First-principles data

At the PET-OMAD-S (machine-learned potential) level, rhombohedral Al2GaB2Sb5 in R3m (R3m order with 40% unlike pairs) shows a volume of 24.2 Å³/atom.

According to optB86b-vdW, Ag4Pb in C2/m (remark: doubtful: it includes the strain energy of another functional's geometry) has an energy of formation of 0.06 eV/atom.

According to PBEsol, hexagonal FeScSb in P63mc has a density of 6.959 g/cm³, a mean distance to the nearest neighbour of 2.632 Å, a lattice constant a of 4.328 Å, a lattice constant c of 6.547 Å and a mean distance from the Sc site to its 14 nearest neighbours of 3.040 Å.

According to MGGAC, Rh5TlAl4 in P4/mmm (+3.6% shear strain between [100] and [001]) has a density of states within about 0.2 eV of the Fermi level of 0.252 states/eV per atom.